r2SCAN+SOC predicts that a neutral Si vacancy in Ta5Si3N (P63/mcm) (36-atom cell, from the pure elements) (remark: doubtful: it includes the strain energy of another functional's geometry) has an energy of formation of 2.70 eV.

PET-OMat-S (machine-learned potential) gives a neutral Mo vacancy (site 2 of 3) in W4Mo3CrC8 (Amm2) (32-atom cell, from the pure elements) an energy of formation of 5.85 eV.

GGA-PBEsol predicts that a neutral bismuth vacancy (V_Bi) in Sc₅Bi₄Te (I4/m) (30-atom cell, from the pure elements) has an energy of formation of 2.94 eV.

HSE06 hybrid DFT gives a neutral hydrogen interstitial defect (Hᵢ) in Y₅SnTe₄ (I4/m) (30-atom cell, from the pure elements) (remark: doubtful: it includes the strain energy of another functional's geometry) an energy of formation of 0.23 eV.